Computed values

[HSE06] orthorhombic Ba2EuO3 (space group Cmcm): electronic band gap at the HSE06 level = 1.21 eV